First-principles data

Calculations on a short-circuited metal-ferroelectric-metal capacitor of P4mm PbZr0.5Ti0.5O3(001) with SrO-terminated SrIrO3(001) as the metal (17 cation planes thick, ending in (Zr,Ti)O2, ordered alloy, cubic perovskite SrIrO3 strained to fit the film, abrupt single-domain model, at the interface that the polarization points away from) with r2SCAN+rVV10 (remark: not checked against measurements) yield an interfacial O–Sr contact density (O in the film, Sr in the electrode) of 25.2 per nm², a closest O(film)···Sr(electrode) contact of 2.60 angstrom, a mean contact distance between the film's oxygen and the electrode's strontium atoms of 2.60 angstrom, an interfacial Zr–Sr contact density (Zr in the film, Sr in the electrode) of 12.6 per nm², a closest Zr(film)···Sr(electrode) contact of 3.42 angstrom and a mean contact distance between the film's zirconium and the electrode's strontium atoms of 3.42 angstrom.

With r2SCAN+rVV10, we obtain for a polar o-phase (Pca21) Hf0.5Zr0.5O2(001) capacitor with SrO-terminated SrVO3(001) top and bottom electrodes shorted together (8 cation planes thick, ordered alloy, cubic perovskite SrVO3 strained to fit the film, abrupt single-domain model, polarization counted from cubic fluorite, at the interface that the polarization points away from) (remark: not checked against measurements; the electrode is strained by up to 6.8%) an interfacial O–Sr contact density (O in the film, Sr in the electrode) of 15.1 per nm², a closest O(film)···Sr(electrode) contact of 2.46 angstrom, a mean contact distance between the film's oxygen and the electrode's strontium atoms of 2.50 angstrom, an interfacial Zr–Sr contact density (Zr in the film, Sr in the electrode) of 15.1 per nm², a closest Zr(film)···Sr(electrode) contact of 3.70 angstrom and a mean contact distance between the film's zirconium and the electrode's strontium atoms of 3.97 angstrom.